First-principles data

DFT-HSE06 gives substitutional titanium on the tantalum site in Ta2Pt9Al (P4/mmm) (1 of 4 replaced) a substitution energy of -1.3 eV.

r2SCAN+SOC gives substitutional vanadium on the titanium site (next to 5 C and 1 N) in TiHfCN (P4mm) (1 of 12 replaced) (remark: doubtful: it includes the strain energy of another functional's geometry) a substitution energy of 1.4 eV.

r2SCAN+D3(BJ)-ATM predicts that substitutional tin on the vanadium site (site 2 of 2) in YInV2O8 (I-4m2) (1 of 6 replaced) has a substitution energy of 6.9 eV.

DFT-r2SCAN predicts that Y substituting for Ta in Ba3SrTa2O9 (P-3m1) (1 in 4) (remark: doubtful) has a substitution energy of 4.9 eV.